DFT results

## TaW (space group Cmmm)
revTPSS results
volumetric mass density: 18.39 g/cm³
DOS(EF): 0.75 per eV per atom

## Ca2Rh3Si5 (space group #15)
DFT (r2SCAN) results
volumetric mass density: 5.35 g/cm³
energy relative to competing phases: 7 meV atom⁻¹
atomization energy per atom: 5.23 eV per atom
DOS(EF): 0.28 per eV per atom

## Sc5Co (space group #63)
DFT (r2SCAN) results
volumetric mass density: 3.54 g/cm³
energy relative to competing phases: 46 meV atom⁻¹
atomization energy per atom: 4.20 eV per atom
DOS(EF): 0.78 per eV per atom

## BaSi2O2N2 (space group Pbcn)
r2SCAN+rVV10 results
volumetric mass density: 4.59 g/cm³
energy relative to competing phases: -8 meV atom⁻¹
atomization energy per atom: 6.23 eV per atom

## Fe3In2 (space group #166)
DFT (r2SCAN) results
volumetric mass density: 8.08 g/cm³
energy relative to competing phases: 119 meV atom⁻¹
atomization energy per atom: 3.64 eV per atom
DOS(EF): 0.67 per eV per atom

## Cu16Fe8SnSi7Se32 (space group C2)
DFT (r2SCAN) results
volumetric mass density: 5.25 g/cm³
energy relative to competing phases: 23 meV atom⁻¹
atomization energy per atom: 3.75 eV per atom

## Cu2ZnSiSe4 (space group I-4)
r2SCAN+rVV10 results
volumetric mass density: 5.34 g/cm³
energy relative to competing phases: -2 meV atom⁻¹
atomization energy per atom: 3.68 eV per atom
measured: Cu2ZnSiSe4 (wurtz-stannite, Pmn21): density 5.242 g/cm³ (300 K, X-ray)

## Cd11Zn4HfTe16 (space group I-42m)
r2SCAN+rVV10 results
volumetric mass density: 5.85 g/cm³
energy relative to competing phases: 88 meV atom⁻¹
atomization energy per atom: 2.59 eV per atom
DOS(EF): 0.07 per eV per atom

## Be2PN3 (space group #36)
DFT (r2SCAN) results
volumetric mass density: 3.23 g/cm³
energy relative to competing phases: -164 meV atom⁻¹
atomization energy per atom: 5.39 eV per atom

## Ba4Ga3Si (space group #25)
DFT (r2SCAN) results
volumetric mass density: 4.69 g/cm³
energy relative to competing phases: 35 meV atom⁻¹
atomization energy per atom: 3.14 eV per atom
DOS(EF): 0.40 per eV per atom

## Mg2Al2Po5 (space group #164)
r2SCAN+rVV10 results
volumetric mass density: 6.49 g/cm³
energy relative to competing phases: 42 meV atom⁻¹
atomization energy per atom: 3.04 eV per atom

## YAuTe2 (space group P3m1)
r2SCAN+rVV10 results
volumetric mass density: 7.39 g/cm³
energy relative to competing phases: 119 meV atom⁻¹
atomization energy per atom: 4.25 eV per atom

## V10Ge3Si3 (space group #42)
DFT (r2SCAN) results
volumetric mass density: 6.35 g/cm³
energy relative to competing phases: 0 meV atom⁻¹
atomization energy per atom: 5.06 eV per atom
DOS(EF): 0.48 per eV per atom

## Sr3Se2O9 (space group P63/mmc)
DFT (r2SCAN) results
volumetric mass density: 5.36 g/cm³
energy relative to competing phases: 136 meV atom⁻¹
atomization energy per atom: 4.44 eV per atom

## InVTe2O8 (space group #14)
r2SCAN+U+rVV10 results
volumetric mass density: 5.48 g/cm³
energy relative to competing phases: 4 meV atom⁻¹
measured: density 5.391 g/cm³ (X-ray density)

## ScZr3O (space group #221)
r2SCAN+rVV10 results
volumetric mass density: 5.95 g/cm³
energy relative to competing phases: 138 meV atom⁻¹
atomization energy per atom: 6.18 eV per atom
DOS(EF): 1.01 per eV per atom